At the LAK with a full core hole on r²SCAN geometries level, an O atom (neighbours Ga at 1.88 Å (which has 4 O), Zn at 1.94 Å (4 O), Zn at 2.03 Å (4 O), Ga at 2.23 Å (5 O)) in a-InGaZnO (In:Ga:Zn = 2:1:1) (pristine, quenched model 1, 1 eV broadening, energies calibrated against the measured ZnO peak) (remark: not checked against measurements; a learned potential made the glass) shows a peak cross-section of the O K-edge absorption (1st of 2 peaks) of 1.27 Mb and a peak cross-section of the O K-edge absorption (2nd of 2 peaks) of 1.10 Mb. According to LAK with a full core hole on r²SCAN geometries, an O atom (neighbours Ga at 1.83 Å (which has 4 O), In at 2.19 Å (6 O), In at 2.24 Å (6 O), Zn at 2.33 Å (5 O)) in a-InGaZnO (In:Ga:Zn = 4:2:3) (pristine, quenched model 3, 1 eV broadening, energies calibrated against the measured ZnO peak) (remark: not checked against measurements; a learned potential made the glass) has a peak cross-section of the O K-edge absorption (1st of 2 peaks) of 1.19 Mb and a peak cross-section of the O K-edge absorption (2nd of 2 peaks) of 0.84 Mb. According to r²SCAN with a full core hole, an O atom (of a hydroxyl; neighbours Zn at 1.94 Å (which has 4 O), In at 2.11 Å (5 O); H at 0.990 Å; 0.99 Å from the defect) at interstitial H (charge +1; as a hydroxyl; nearest metals Zn at 2.5 Å, In at 2.6 Å, Ga at 2.9 Å, Zn at 2.9 Å and Zn at 3.1 Å) in amorphous InGaZnO4 (cooled at 3 K/ps) (1 eV broadening, energy scale calibrated to ZnO's measured peak) (remark: not checked against measurements; a learned potential made the glass; includes a lasting rearrangement of the glass) has a peak cross-section of the O K-edge absorption (1st of 2 peaks) of 1.32 Mb and a peak cross-section of the O K-edge absorption (2nd of 2 peaks) of 0.76 Mb. According to r²SCAN with a full core hole, an O atom (neighbours Zn at 2.01 Å (which has 4 O), In at 2.11 Å (5 O), In at 2.17 Å (7 O), In at 2.30 Å (6 O); 2.51 Å from the defect) at an O vacancy (charge +2; the missing O was bonded to 2 In and 1 Zn; nearest metals Zn at 2.0 Å, In at 2.4 Å, In at 2.5 Å, In at 3.4 Å and In at 3.5 Å) in amorphous In-Ga-Zn oxide (In:Ga:Zn = 5:1:3) (1 eV broadening, energy scale calibrated to ZnO's measured peak) (remark: not checked against measurements; a learned potential made the glass) has a peak cross-section of the O K-edge absorption (1st of 3 peaks) of 1.24 Mb, a peak cross-section of the O K-edge absorption (2nd of 3 peaks) of 0.70 Mb and a peak cross-section of the O K-edge absorption (3rd of 3 peaks) of 0.35 Mb.